DFT results

Compound  Functional  Remark  Result
SrVO3/4H-SiC(0001) contact  r²SCAN  -  interface energy -2.06 J/m²
WSi2N4/hafnium triselenide van der Waals heterostructure  r2SCAN+rVV10 with HSE06 band edges  this method failed a lab check: barrier for holes  hole barrier from the lower sheet into the upper 0.017 eV
tetragonal titanium aluminide (101)/orthorhombic platinum tetrafluoride (100) interface  r2SCAN+rVV10  -  shortest distance across 1.76 Å; interface dipole -5.72 eV
Pmmn Ag3Sn(100) on Cmc21 BaZnF4(110)  r2SCAN+rVV10  -  shortest distance across 2.19 Å; interface dipole 0.00 eV
a-Mg0.9Lu0.1O1.05/gallium nitride interface  dielectric-dependent PBE0  a learned potential made the glass  calculated insulator gap 5.681 eV
orthorhombic titanium monosilicide (001)/tetragonal magnesium fluoride (110) interface  r2SCAN+rVV10  this method failed a lab check: work of separation  work of separation 0.98 J/m²
amorphous La0.8Dy0.2O1.5 on GaN  dielectric-dependent PBE0  a learned potential made the glass; 4f levels left out  calculated insulator gap 4.989 eV
vanadium(110) on top of lanthanum indate (100)  r2SCAN+rVV10 with HSE06 band edges  -  electron barrier 0.59 eV